low-density amorphous InGaZnO4 (5.24 g/cm³), H atom (neighbours Zn at 1.75 Å (which has 2 O), In at 1.81 Å (4 O); nearest O at 2.74 and 2.81 Å) at an O vacancy holding one H (charge -1; as H on metal; the missing O was bonded to 1 In and 2 Zn; nearest metals Zn at 1.9 Å, In at 2.4 Å, Zn at 2.8 Å, Ga at 3.2 Å and Ga at 3.4 Å) by LAK on r2SCAN geometries (remark: such values missed their lab check, which had only other elements; a learned potential made the glass; metals trap two of the electrons, and in HSE06 such forms are almost never as stable as charge +1; the sign means little, as η is near 1) -> ²H quadrupolar coupling constant (C_Q) 0.042 MHz, quadrupolar asymmetry parameter ηQ 0.93